Calculated properties

Task: estimate the r2SCAN result for monoclinic Na2MgSiO4 (space group #7).
Answer: bulk modulus B 80 GPa

Task: estimate the r2SCAN result for Zr2MoPd (space group P4/mmm).
Answer: bulk modulus B 151 GPa

Task: estimate the r2SCAN result for orthorhombic MgZn2S3 (space group #44).
Answer: bulk modulus B 71 GPa

Task: estimate the r2SCAN result for orthorhombic Y3Cu4Ge2Si2 (space group #71).
Answer: bulk modulus B 109 GPa

Task: estimate the r²SCAN+rVV10 result for orthorhombic Y4SnS2 (space group #63).
Answer: bulk modulus B 80 GPa

Q: What does r2SCAN give for V3Ga4 (space group P4/nmm)?
A: The bulk modulus B is 115 GPa.

Task: estimate the r²SCAN+rVV10 result for La5Al4Br4 (space group I4/mcm).
Answer: bulk modulus B 53 GPa

Q: What does r2SCAN give for tetragonal Th2N2Te (space group #139)?
A: The bulk modulus B is 84 GPa.

Task: estimate the r2SCAN result for CaHf(AsO4)2 (space group I-4m2).
Answer: bulk modulus B 153 GPa

Task: estimate the r2SCAN result for La5Y2In4 (space group P2/m).
Answer: bulk modulus B 44 GPa

Q: What does r2SCAN give for monoclinic Pb2TeO5 (space group #15)?
A: The bulk modulus B is 80 GPa.

Q: What does r2SCAN give for CaMg2MnS4 (space group I4/mmm)?
A: The bulk modulus B is 74 GPa.